DFT results

TM predicts that RuRh2In3 in I4/mmm, #139 (+1.5% biaxial strain parallel to (001)) has a density of states within about 0.4 eV of the Fermi level of 0.348 states/eV per atom.